Computed values

Within LAK on r²SCAN geometries, an O atom (bonded to 3 In; 2.97 Å from the defect) at an O vacancy (charge +2; the missing O was bonded to 4 In; nearest metals In at 2.0 Å, In at 2.4 Å, In at 2.5 Å, In at 2.7 Å and In at 3.2 Å) in amorphous In2O3 (remark: such values missed their lab check; a learned potential made the glass; includes a lasting rearrangement of the glass) is found to have a ¹⁷O C_Q of 4.66 MHz. An O atom (bonded to 3 In and 1 Ga; 2.75 Å from the defect) at an O vacancy holding one H (charge +1; as H on metal; the missing O was bonded to 2 In, 1 Ga and 1 Zn; nearest metals In at 2.1 Å, Zn at 2.2 Å, In at 2.2 Å, Ga at 2.4 Å and In at 3.6 Å) in a-In–Ga–Zn–O with cation ratio In:Ga:Zn = 10:1:1 was studied in r2SCAN (remark: not checked against measurements; a learned potential made the glass; without the cell's charged background, about 0.2 eV higher per unit of positive charge; with the core hole its sign may differ), where its initial-state chemical shift of the O 1s binding energy from its mean in the defect-free film equals 0.29 eV and its O 1s BE shift (initial state only, same atom, defective minus pristine) equals 0.23 eV. Within r2SCAN, a Ga atom (neighbours O at 1.88, 1.88 and 1.90 Å; H at 1.57 Å; nearest metal In at 2.98 Å; 1.57 Å from the defect) at an O vacancy holding one H (charge +1; as H on metal; the missing O was bonded to 3 In and 1 Ga; nearest metals Ga at 1.8 Å, In at 2.4 Å, In at 2.5 Å, In at 2.5 Å and Ga at 3.6 Å) in amorphous In-Ga-Zn oxide (In:Ga:Zn = 2:1:2) (remark: such values missed their lab check; a learned potential made the glass) is found to have a nuclear quadrupole coupling constant C_Q of ⁷¹Ga of -17.2 MHz and an EFG asymmetry parameter η of 0.47. the CH₃CH₂CH₂CH₃/HfSi(210) adsorption system (Si-terminated surface, crystal axes chosen so that b < c < a) was studied in r²SCAN+rVV10//rev-vdW-DF2 (remark: the same calculation in rev-vdW-DF2 missed its lab check on binding energies), where its harmonic Gibbs free energy of adsorption at 10 Pa and 200 °C equals 0.56 eV, its harmonic Gibbs free energy of adsorption at 10 Pa and 300 °C equals 0.80 eV and its harmonic Gibbs free energy of adsorption at 10 Pa and 400 °C equals 1.03 eV. The band of the bend of GeH bonded to Ge and two Si (2 modes per cell) at the reacting site before the step Cl* + H* → HCl(g) (at two bonded surface atoms (Ge-Cl and Ge-H)) on Si(110) with adsorbed H covering the rest of the surface (cell area 1.3 nm²) was studied in PBEsol (remark: not checked against measurements), where its per-cell infrared absorption intensity for light polarized normal to the surface equals 0.8 km/mol. diffusion of O along the coincidence interface between Cu(111) and N-terminated TiN(111) (surface cell ratio 4:3, misorientation 30°, ε1 = -2.4% and ε2 = -2.4% in TiN) was studied in PBEsol (remark: the same calculation in r2SCAN missed its lab check; an idealized interface), where its barrier to interstitial diffusion of O along [-101] equals 0.50 eV and its barrier to interstitial diffusion of O along [1-21] equals 0.50 eV. Tricarbonyl(trimethylenemethane)ruthenium adsorbed on a full inhibitor layer of methanesulfonic acid (bound by MeSO3H + OH* → CH3SO3* + H2O; 3.4 per nm²) on amorphous SiO2 with 4.1 OH per nm² (1.45 nm² cell) was studied in transition-state theory on rev-vdW-DF2//r²SCAN+rVV10 (remark: not checked against measurements; one patch of a glass that a learned potential made; the slab has a lower form; with estimated vibrations), where its decadic logarithm of the molecular desorption rate constant in s⁻¹ at 150 °C equals 12.5. SiH(GeH₃)₂–GeH₃ + H2O (aqueous Si–Ge cleavage, SiGe cluster model) (associative mechanism, in pure water, 3 extra water molecules treated explicitly) was studied in ωB97M-V/SMD//B3LYP-D4 (remark: this method missed its lab check), where its electronic energy of the reactant complex relative to the isolated reactants equals -25.3 kJ/mol, its TS1 electronic energy relative to infinitely separated reactants (Si-O bond forming, 2 H transfers) equals 76.0 kJ/mol, its electronic energy of the first intermediate (adduct) relative to the separated reactants equals 74.0 kJ/mol, its electronic energy of the silicon–germanium bond cleavage transition state (TS2) referenced to the infinitely separated reactants equals 77.6 kJ/mol, its ΔE_elec of INT2 (bond broken, new group on the center) vs. separated reactants equals 67.4 kJ/mol and its electronic energy change from the separate reactants to transition state 3 (2 hydrogen transfers) equals 85.1 kJ/mol. The etch step (*Ge)2(*SiH)Ge(OH) + H2O(g) → (*Ge)(*SiH)Ge(OH)2 + *GeH (H2O breaking the Ge-Ge back bond) on Si0.5Ge0.5(100)-(2×1), with one H on each dimer atom (1.22 nm² cell) was studied in r²SCAN+rVV10 (remark: one random arrangement of the alloy), where its change in the slab's outward dipole per simulation cell on going from the unreacted surface to the saddle point equals 0.25 e Å, its Hirshfeld charge of the reacting O in the TS equals -0.20 e, its Hirshfeld charge of the reacting H in the TS equals 0.03 e and its out-of-plane dipole change per cell with the reaction products still adsorbed (relative to the surface before reaction, positive outwards) equals 0.13 e Å. Within harmonic transition-state theory on rev-vdW-DF2, the reaction C2* → 2 C* on Si-terminated tetragonal MoSi2(112) (remark: this method missed its lab check on barriers; the surface itself rearranges; a much lower path may exist) is found to have a log10 of the rate constant of the forward reaction in s⁻¹ at 200 °C of -7.8, a log10 of the rate constant of the forward reaction in s⁻¹ at 300 °C of -4.1, a log10 of the rate constant of the forward reaction in s⁻¹ at 400 °C of -1.5 and a log10 of the backward rate constant in site⁻¹ s⁻¹ at 300 °C and unit coverages of 0.4. the gas-phase dissociative electron attachment e⁻ + SiCl2(NH3) → SiCl2⁻ + NH3 was studied in B2GP-PLYP-D3(BJ)//ωB97X-D3(BJ) (remark: not checked against measurements), where its thermodynamic energy threshold E_thr at 0 K equals -0.31 eV. Within r²SCAN+rVV10, a vacuum-separated Hf₀.₅Zr₀.₅O₂ (001) slab containing 8 cation planes and constructed from the non-centrosymmetric orthorhombic structure (space group Pca2_1) (each surface takes up 2 H₂O per 26 Å² cell, polar direction c, Hf and Zr ordered in alternate layers, face polarities refer to the film as cut) (remark: not checked against measurements; the film left that phase as it relaxed, and what it became depends on the search) is found to have a separation of cation layers 7 and 8 (layer 1 at the face with positive polarization charge) of 2.769 Å.